DFT results

Calculations on a shorted capacitor of polar (Pca21) Hf0.5Zr0.5O2 (001) between N-ended VN(111) electrodes (8 cation planes thick, ordered alloy, rock-salt VN strained to fit the film, abrupt single-domain model, polarization counted from cubic fluorite, at the interface that the polarization points toward) with r2SCAN+rVV10 (remark: not checked against measurements; an electrode reconstructed; the film reconstructed here) yield a distance from the film's outermost cations to the electrode's first plane of 2.04 Å, a buckling of the electrode's first plane of 0.97 Å, a Bader charge of the nearer half of the electrode of -3.15 e/nm², a mean Bader charge of the film's outermost O of -1.26 e and a greatest height of the film's O beyond its outermost cations of 0.93 Å. Calculations on TiO2:Ce (rutile, 3 Ce_Ti in 8 f.u.) (one quasi-random cell, stress-free, space group C2, the ideal rutile cell's axes a ≤ b, single domain at 0 K and fixed strain) with PBEsol (remark: the same calculation in r2SCAN+rVV10 missed its lab check; the cell is polar, so this may be a frozen ferroelectric's response; undoped rutile TiO2 comes out much too soft) yield a lowest principal static permittivity of 28.6, a middle principal static permittivity of 58.8 and a highest principal static permittivity of 59.9. Calculations on the gas-phase reaction W((CH3)3CN)2(N(CH3)2)2 → W(CH3C(CH3)N)((CH3)3CN)(N(CH3)2)2 + CH3 with PBE0-D3(BJ) (remark: not checked against measurements) yield a reaction enthalpy at 298 K of 280.4 kJ/mol and a reaction entropy at 298 K and 1 bar of 193 J/(mol K). Calculations on an O atom (bonded to 3 Hf at 2.07 to 2.31 Å and 1 Ti at 2.67 Å; bonded to the added Ti; 1.6 Å into the amorphous HfO2 from the interface) at Ti on Hf's site (charge -4; spin moment 2 μB; at the interface) in a stack of amorphous HfO2 on amorphous SiO2 with PBEsol ΔSCF on HSE06 geometries (remark: atoms' shifts narrowly missed their lab check; one small model of the interface; includes a wider rearrangement of the stack; atoms move off their sites) yield an initial-state part of the O 1s shift (relative to the mean line inside the amorphous HfO2 without the defect) of -1.03 eV and a final-state (screening) part of the O 1s shift (relative to the mean line inside the amorphous HfO2 without the defect) of -0.20 eV. With HSE06 on r2SCAN+rVV10 geometries, we obtain for polar orthorhombic Pca2₁ HfO2 with an O vacancy at the 180° domain wall on (100) (with the tetragonal pattern reversed and the polar layers in register, charge +1, defect at (0.25, 0.75, 0.25) of the non-polar parent's cell, 3-fold O site, one defect per 51 Å² of wall, wall moving with oxygen crossing the cation plane) (remark: not checked against measurements; the wall slides freely from some places; uncorrected for its images' field, which can attract the wall) a highest overall climb for the wall to pass the defect (easier direction) of 0.733 eV and a highest overall climb for the wall to pass the defect (harder direction) of 0.744 eV. Calculations on the removal of one surface atom as CuF(g) on F-covered Cu(111) at a coverage of 4.6 F atoms/nm², starting from the clean surface (0.66 nm^2 surface supercell) with r2SCAN+rVV10 (remark: not checked against measurements; an upper bound) yield a removal energy (at the easiest site found, with any ligands taken from the surface) of 4.50 eV. With r2SCAN+rVV10, we obtain for a free-standing (-101) film of 8 cation layers cut from monoclinic (P21/c) Hf0.5Zr0.5O2 (Hf and Zr in alternate planes, at -1.5% biaxial strain, bare) (remark: not checked against measurements; the k-mesh can miss a band edge) an electron affinity (from the bulk band edge, mean of both faces) of 2.67 eV. Calculations on an O atom (bonded to 1 In, 2 Ga and 1 Zn; 3.51 Å from the defect) at interstitial H (charge -1; as H on metal; nearest metals In at 1.8 Å, Zn at 2.0 Å, Zn at 2.5 Å, Ga at 3.2 Å and Zn at 3.2 Å) in InGaZnO4 (amorphous, quench rate = 270 K/ps) with r2SCAN (remark: such values missed their lab check; a learned potential made the glass; usually not the lowest form at this charge; includes a lasting rearrangement of the glass) yield a quadrupole coupling C_Q of ¹⁷O of 2.79 MHz and a field-gradient asymmetry η of 0.36. Calculations on the reaction O-H* + HfCl4 → O-HfCl3* + HCl (first ligand exchange) on hydroxylated β-Ga2O3(010) surface (5.8 terminal OH nm⁻², 5.8 bridging OH nm⁻²) (periodic surface cell, 1.37 nm²) with HSE06-D3(BJ)//r2SCAN+rVV10 (remark: r2SCAN+rVV10 missed its lab check on barriers; a higher saddle may lie on the way) yield an activation barrier (from the adsorbed state) of 1.69 eV, a transition-state energy (relative to the separated reactants) of -1.00 eV, a reverse barrier (from the adsorbed products) of 0.01 eV and an overall barrier (largest rise from any state to a later one, desorption included) of 1.81 eV. Calculations on the formation of the SiClBr⁺/Cl⁻ ion pair in electron collisions with free SiCl2Br molecules with PBE0-D3(BJ)//ωB97X-D3(BJ) (remark: not checked against measurements) yield a thermochemical threshold energy at 0 K of 8.75 eV. With HSE06, we obtain for a nearest-neighbor B_{Si}–Cr_{i} pair in diamond cubic Si [Fd-3m, cubic] (charge +1, spin 2, about Cs symmetry, nucleus: Si with 4 Si at 2.35 to 2.46 Å and 1 Cr at 2.47 Å, 2.47 Å from the atom with the most spin, mean of 2 alike) (remark: the isotropic part lacks core polarization) an isotropic ²⁹Si hyperfine coupling a of 9.06 MHz and an axial ²⁹Si hyperfine coupling b (A∥ = a + 2b) of -1.71 MHz. Calculations on the gas-phase dissociative electron attachment e⁻ + Ni(OH)(Me-amd) → Ni(Me-amd) + OH⁻ (Me-amd: N,N'-dimethylacetamidinato) with PBE0-D3(BJ)//ωB97X-D3(BJ) (remark: not checked against measurements) yield a thermochemical threshold energy at 0 K of 2.30 eV. With ωB97M-V//ωB97X-D3(BJ), we obtain for the gas-phase ion-pair formation e⁻ + ZnCl(OEt) → Zn(OEt)⁺ + Cl⁻ + e⁻ (remark: not checked against measurements) a thermochemical threshold energy at 0 K of 9.08 eV. Calculations on the aqueous cleavage of the In-O bond of In(OH)2(H2O)-OSn(OH)3 (a cluster model of an oxide of In, Ga, Zn or Sn, such as IGZO or ITO) by HF with H3O⁺ (explicit solvation by 3 extra waters, 1 molar etchant in preassociated form, bond from metal to entering group formed first) with ωB97M-V/SMD//B3LYP-D4 (remark: this method missed its lab check; includes the metal's uptake of water; the metal may hold too few waters; forms with a further bridge, which can be much lower, were left out) yield a Gibbs energy of the reactant complex relative to the separated reactants (25 °C) of -160.3 kJ/mol, a Gibbs energy of the first transition state relative to the separated reactants (In-F forms, 25 °C) of -125.0 kJ/mol, a Gibbs energy of the intermediate relative to the separated reactants (with the bond whole and a new group other than water on the metal, 25 °C) of -181.4 kJ/mol, a Gibbs energy of the second transition state relative to the separated reactants (In-O breaks, 25 °C) of -124.3 kJ/mol and a Gibbs energy of the product complex relative to the separated reactants (25 °C) of -160.5 kJ/mol. With r2SCAN+rVV10//rev-vdW-DF2, we obtain for AlCl4(a) → AlCl3(a) + Cl(a) on the Al-terminated (110) face of Al3Ta (remark: this method puts whole depositions too far uphill) a reaction energy (each species adsorbed separately) of -0.17 eV. Calculations on Ge_{Al} in zinc-blende AlAs [F-43m, cubic] (charge state +1, free-carrier scattering neglected) with r2SCAN + T-matrix and Boltzmann transport (remark: this method missed its lab check on dopants that give free carriers; the defect's scattering is probably a little low) yield a lattice thermal conductivity at 300 K (1e17 defects/cm³) of 100 W/(m K), a lattice thermal conductivity at 300 K (1e18 defects/cm³) of 99.5 W/(m K), a lattice thermal conductivity at 300 K (1e19 defects/cm³) of 91.9 W/(m K), a lattice thermal conductivity at 300 K (1e20 defects/cm³) of 59.5 W/(m K) and a lattice thermal conductivity at 300 K (1e21 defects/cm³) of 24.4 W/(m K).